Simulation summary

initially clean ZrN(100) after adsorption of 2.4 Cl atoms per nm², A = 0.84 nm² per surface cell
functional: r²SCAN+rVV10
remark: from a provisional projection
mean ICOHP of the intact back bonds to N before the modification (surface Zr bonded to 1 Cl of the added atoms): -3.69 eV
mean ICOHP of the intact back bonds to N after the modification (surface Zr bonded to 1 Cl of the added atoms): -3.27 eV